Calculated properties

## alpha-Al2O3 in R-3c, interstitial Ni, charge +3, spin 1/2, about Ci symmetry, nucleus: Al with 6 O at 1.82 to 2.06 Å, 3.72 Å from the atom with the most spin, mean of 2 alike
PBEsol on HSE06 geometries results
quadrupole coupling constant CQ(²⁷Al): 3.11 MHz
site spin magnetisation (Voronoi-cell integration): 0.004 electrons

## substrate-free brookite-type TiO₂ film ((010) orientation, 6 cation layers), orientation given for a 9.2 × 5.4 × 5.1 Å bulk cell, each surface carrying 2 adsorbed HF per 47 Å²
r2SCAN+rVV10 results
remark: not checked against measurements; sensitive to the arrangement of H; the k-mesh can miss a band edge
χ (from bulk CBM, face with higher E_vac): 5.54 eV
bulk-referenced electron affinity (lower-vacuum-level side): 5.16 eV

## P6₃mc phase of GaN with 1.39% of its nitrogen atoms replaced by chlorine (6.1×10²⁰ cm⁻³), periodic neutral impurities, r2SCAN lattice of the undoped host, spin-orbit coupling neglected
DFT (r2SCAN) results
remark: the same calculation in HSE06 missed its lab check
optical band gap widening of the undoped host with the same number of electrons in the rigid-band model: 1.526 eV
rigid-band electron optical effective mass of the undoped host at equal carrier density: 0.463 m0
unscreened Drude plasma frequency of the pure host with equivalent rigid-band electron doping: 1.91 eV

## HfSi₂ in Cmcm, no. 63, freestanding nanowire (growth direction [100], diameter 1.48 nm), 39 atoms per unit cell, composition Hf₁₃Si₂₆
DFT (r2SCAN) results
remark: partly reconstructed from the ideal cut
mean bond-length relaxation (d_relaxed − d_ideal)/d_ideal from the ideal cut: 0.3 %
maximum internuclear distance across the wire: 13.9 Å

## Al in Fm3̄m, no. 225, random distribution of Sb on the Al sublattice, defect-to-lattice-site ratio 12.0:100
r2SCAN on PBEsol geometries results
remark: a cell changed shape, which a film might not allow
DOS at EF: 0.42 states/(eV atom)

## bare hexagonal La2O3(0001), F atom (in F4S; bonded to S, and to La of the surface; F-S 1.58 Å, F-surface La 3.00 Å) of reacted SF6 (split into F4S (on La) and 2 × F (on La)), coverage 0.83 per nm²
r2SCAN ΔSCF on r2SCAN+rVV10 geometries results
remark: not checked against measurements; other products may be lower; a little less sure, as it converged slowly
ΔBE(F 1s) vs. F bonded to S in SF₆(g): -1.79 eV
final-state contribution to the F 1s core-level shift relative to F bonded to S in gas-phase SF₆: -1.79 eV

## non-crystalline In–Ga–Zn oxide with [In]:[Ga]:[Zn] = 1:1:4, O atom (bonded to 1 Ga and 3 Zn at 1.88 to 2.05 Å), undefected host, quenched structure no. 6
DFT (r2SCAN) results
remark: such values missed their lab check; a learned potential made the glass
C_Q(¹⁷O): 2.72 MHz
asymmetry ηQ of the quadrupole coupling tensor: 0.85

## polar orthorhombic (Pca21) Hf0.5Zr0.5O2 with Ba on 6.25% of the cation sites and W on 6.25% of the cation sites, stress-free, one quasi-random Hf14Zr14Ba2W2O64 cell, single domain, axis 1 the long one and 3 along the polarization as counted from fluorite
DFT-PBEsol results
remark: not checked against measurements
e33 piezoelectric coefficient: -1.87 C m⁻²
e31 piezoelectric coefficient: -2.56 C m⁻²
e32 piezoelectric coefficient: -1.68 C m⁻²
e15 piezoelectric coefficient: -0.31 C m⁻²
e24 piezoelectric coefficient: 0.72 C m⁻²

## Si(110) with a monolayer of H (one on each outermost Si atom), etch step (*Si)Si(OH)3 + H2O(g) → *SiH + Si(OH)4(g) (H2O breaking the last Si-Si back bond; once the site has reacted with 2 H2O), 1.25 nm² slab model
RPBE//r2SCAN+rVV10 results
remark: r2SCAN+rVV10 missed its lab check on barriers; may include the relief of strain in an etched pit
reverse activation barrier with respect to the adsorbed final state: 4.21 eV

## an As dangling bond (backed by two Ga and one As) near the interface of Al2O3 on As-terminated GaAs(001), 1.2 Å into the GaAs from interface 1, the upper As-terminated (001) face of GaAs against Al2O3, total charge 0, reaction: As• + HF → As-F + H
LC-ωPBE results
remark: one path at one site in one model; the dangling bond's spin starts on another atom; the released atom ends up bonded, not free; an end point may not be fully relaxed; more than one step, with one saddle converged; the path dips below its start; not checked against measurements
forward activation energy: 2.32 eV

## O-dosed single-layer MoS₂, 5.7 O per nm², recoil ejection of SO2 from the surface, simulated at 0 K in a 1.40 nm² cell, one trajectory: SO₂ (2 S-O and 1 S-Mo bonds to the surface, S 1.18 Å below the highest atom) kicked as a whole along the outward normal with 3.316 eV, the departing fragment being the kicked atoms plus any ligands held on them, less any that have broken away
r2SCAN molecular dynamics results
remark: may be off, as the trajectory didn't conserve energy well
maximum force holding the departing fragment back: 4.78 eV/Å
rise of the departing fragment at the greatest force: 0.52 Å

## monoclinic HfO₂, Hᵢ–Ba_Hf complex, ground-state configuration in each charge state
DFT (r2SCAN) results
remark: not checked against measurements
ε(3-/-) − Ev: 3.53 eV
pressure coefficient of ε(-1/-3) − EV: 14 meV/GPa
pressure coefficient of the (-1/-3) transition level relative to the conduction band, as depth below the CBM: -9 meV/GPa